{"formula": "gas-phase electron-impact dissociative ionization e + AgCl(PH3) → AgCl⁺ + PH3 + 2e", "xc": "CCSD(T)//ωB97X-D3(BJ)", "remark": "not checked against measurements", "Eth (thermochemical, 0 K) [eV]": 11.28}
{"formula": "gas-phase dissociative ionization e⁻ + AcOEt → CH3C(O)OCH2⁺ + CH3 + 2 e⁻", "case": "parent molecule: ethyl acetate", "xc": "ωB97M-V//ωB97X-D3(BJ)", "Eth (thermochemical, 0 K) [eV]": 10.94}
{"formula": "gas-phase negative ion formation via e⁻ + CHFI → CFI⁻ + H", "xc": "ωB97M-V//ωB97X-D3(BJ)", "remark": "not checked against measurements", "Eth (thermochemical, 0 K) [eV]": 1.74}
{"formula": "gas-phase ion-pair formation e⁻ + IrMeCl3 → IrMeCl2⁺ + Cl⁻ + e⁻", "xc": "PBE0-D3(BJ)//ωB97X-D3(BJ)", "remark": "not checked against measurements; a ground state's spin is unsure", "Eth (thermochemical, 0 K) [eV]": 8.11}